We ran harmonic transition-state theory on optB88-vdW//rev-vdW-DF2 on cyclo[C(CHO)CHCHCHCH]* + O* → cyclo[C(CO)CHCHCHCH]* + OH* on Ir(100) (remark: the same calculation in rev-vdW-DF2 missed its lab check on barriers) and found that its lg(kf/s⁻¹) at 200 °C, site-normalised, unit coverages is 5.7, its lg(kf/s⁻¹) at 300 °C, site-normalised, unit coverages is 6.9, its lg(kf/s⁻¹) at 400 °C, site-normalised, unit coverages is 7.8 and its 300 °C reverse rate constant per site at unit coverages, log10(k/s⁻¹) is 4.7.